First-principles data

According to DFT-r2SCAN, LaRh2Al3 in P6/mmm, hexagonal (remark: the magnetic order is undecided) has a maximum local moment m_max of 0.11 μ_B, a volume magnetization μ_0M of 0.06 T and an unsigned degree of spin polarisation at E_F of 31 %.

According to r2SCAN+rVV10, Cs8CoAu8I16Br7 in P1, triclinic (remark: the magnetic order is undecided) has a maximum local moment m_max of 2.27 μ_B, a volume magnetization μ_0M of 0.02 T and a min(E_non-FM) − E_FM of 0.0 meV per magnetic atom.

According to DFT-r2SCAN, Sr24Ca7MnO32 in R3m, rhombohedral (remark: the magnetic order is undecided) has a maximum local moment m_max of 3.96 μ_B, a volume magnetization μ_0M of 0.06 T and a min(E_non-FM) − E_FM of 0.0 meV per magnetic atom.

According to DFT-r2SCAN, TaCo3Ga2 in P-3m1, trigonal has a maximum local moment m_max of 0.91 μ_B, a volume magnetization μ_0M of 0.32 T, an unsigned degree of spin polarisation at E_F of 45 % and a min(E_non-FM) − E_FM of 48 meV per magnetic atom.

At the DFT-r2SCAN level, chromium monogermanide in P213, cubic shows a maximum local moment m_max of 2.66 μ_B, a volume magnetization μ_0M of 0.00 T, an unsigned degree of spin polarisation at E_F of 0.00 % and a min(E_non-FM) − E_FM of -82 meV per magnetic atom.

According to r2SCAN+rVV10, VWSe4 in Pmmn, orthorhombic has a maximum local moment m_max of 0.81 μ_B, a volume magnetization μ_0M of 0.00 T and a min(E_non-FM) − E_FM of -20 meV per magnetic atom.

According to r2SCAN+U, Sr7Cu8NiO16 in Cm, monoclinic (remark: the magnetic order is undecided) has a maximum local moment m_max of 1.70 μ_B, a volume magnetization μ_0M of 0.06 T and a min(E_non-FM) − E_FM of -66 meV per magnetic atom.

At the r2SCAN+U level, BaCa3Ni4(SO4)8 in C2, monoclinic shows a maximum local moment m_max of 1.74 μ_B, a volume magnetization μ_0M of 0.00 T and a min(E_non-FM) − E_FM of -2 meV per magnetic atom.

At the r2SCAN+rVV10 level, K2Hg2NiBr8 in C2/m, monoclinic shows a maximum local moment m_max of 1.57 μ_B, a volume magnetization μ_0M of 0.00 T and a min(E_non-FM) − E_FM of -6 meV per magnetic atom.

According to DFT-r2SCAN, HfZr27Te26 in Amm2, orthorhombic has a maximum local moment m_max of 0.26 μ_B, a volume magnetization μ_0M of 0.00 T and an unsigned degree of spin polarisation at E_F of 0.00 %.

According to HSEsol, Cu16Zn7CrSn8S32 in C2 (remark: the magnetic order is undecided) has a maximum local moment m_max of 3.29 μ_B and a volume magnetization μ_0M of 0.04 T.

According to DFT-r2SCAN, Fe4Pd5 in I4/mmm, tetragonal has a maximum local moment m_max of 3.30 μ_B, a volume magnetization μ_0M of 1.34 T, an unsigned degree of spin polarisation at E_F of 71 % and a min(E_non-FM) − E_FM of 32 meV per magnetic atom.